DFT results

- HfIr in Pmma, No. 51: r²SCAN lowest ω_opt(Γ) (< 0 if imaginary) 53.17 cm^-1
- NbRuSi in P-6m2, No. 187, (10-10)-plane biaxial strain: +3%, cell clamped out of plane: PET-OMat-S (machine-learned potential) lowest ω_opt(Γ) (< 0 if imaginary) 100.7 cm^-1
- CsZn4BiAs2 in P4/mmm, +1% uniaxial strain along [001]: HSE lowest ω_opt(Γ) (< 0 if imaginary) -38.98 cm^-1
- BaNiZnF6 in P312: r²SCAN lowest ω_opt(Γ) (< 0 if imaginary) 70.47 cm^-1
- ordered In2S0.5Se0.5 in C2/m, No. 12, -1% biaxial strain parallel to (001): HSE lowest ω_opt(Γ) (< 0 if imaginary) 37.57 cm^-1
- HfLi2Se5Sr2 in C2/m, No. 12, (001)-plane biaxial strain: -1.5%, cell clamped out of plane: GGA-PBEsol lowest ω_opt(Γ) (< 0 if imaginary) 43.19 cm^-1
- InLuS2 in R3m, No. 160: PET-OMAD-S (machine-learned potential) lowest ω_opt(Γ) (< 0 if imaginary) 49.53 cm^-1
- ScSn2TaO6 in Amm2: r²SCAN lowest ω_opt(Γ) (< 0 if imaginary) 67.02 cm^-1
- AlN2Nb4Si in P-6m2, No. 187: GGA-PBEsol lowest ω_opt(Γ) (< 0 if imaginary) 85.78 cm^-1, phonon-limited in-plane resistivity ρab at 300 K 42.68 μΩ·cm, phonon-limited electrical resistivity ρc at 300 K 243.8 μΩ·cm, dimensionless electron–phonon coupling λel-ph 0.511, mean free path of electrons at 300 K 3.814 nm
- Mg2ScAg in P4mm: PET-OMat-S (machine-learned potential) lowest ω_opt(Γ) (< 0 if imaginary) 119.5 cm^-1
- MgN4SnY2 in I-42m, No. 121: r²SCAN lowest ω_opt(Γ) (< 0 if imaginary) 164.9 cm^-1, mean electronic dielectric constant ε∞ 5.797, mean long-wavelength refractive index 2.408, birefringence n∥ − n⊥ relative to the optic axis 0.025
- Ga5InP6 in P3m1, No. 156: MACE-MPA-0+D3(BJ) (machine-learned potential) lowest ω_opt(Γ) (< 0 if imaginary) 41.00 cm^-1
- ordered BeCd0.5Zn0.5SeS in C2, No. 5: r²SCAN lowest ω_opt(Γ) (< 0 if imaginary) 90.33 cm^-1, mean electronic dielectric constant ε∞ 5.678, mean long-wavelength refractive index 2.383
- Au3Ba2Ga in Pmm2, No. 25: GGA-PBEsol lowest ω_opt(Γ) (< 0 if imaginary) 48.62 cm^-1
- CaBiS2Cl in C2/m: HSE lowest ω_opt(Γ) (< 0 if imaginary) 32.14 cm^-1
- Ru3Sc2Ta in P4/mmm, No. 123: GGA-PBEsol lowest ω_opt(Γ) (< 0 if imaginary) 84.90 cm^-1